Ca2CoAgN (P4/mmm)
functional: DFT-r2SCAN
resistivity–mean free path product along the worst axis: 20.9 ×10⁻¹⁶ Ω m²

orthorhombic RuCuZnAl (#47)
functional: DFT-r2SCAN
resistivity–mean free path product along the worst axis: 15.5 ×10⁻¹⁶ Ω m²